Computed values

| crystal | symmetry | theory | result |
|---|---|---|---|
| CsRb2MgF5 | Immm | r²SCAN | mean Bader charge (Cs) 0.91 e; mean Bader charge (Rb) 0.89 e; mean Bader charge (Mg) 1.79 e; mean Bader charge (F) -0.89 e |
| Ba<sub>5</sub>AgSi<sub>2</sub> | I4/mcm | r²SCAN | volume 39.5 Å³/atom |